{"formula": "rearranged form of amorphous SiO2 with F", "case": "one impact of a neutral 50 eV Ar atom, incident along the normal, aimed at a point 0.1 Å from the middle of the widest gap between the top atoms, on a line that passes 1.84 Å from F 0.5 Å below the top and 1.56 Å from O 1.2 Å below the top, slab at 0 K", "xc": "r2SCAN+rVV10 on r2SCAN geometries", "remark": "not checked against measurements; a longer run might end differently; one trajectory, not a mean; a learned potential made the glass", "lasting energy change (of the relaxed slab holding the Ar and whatever left it, at rest, over the untouched slab and the free projectile) [eV]": 3.71}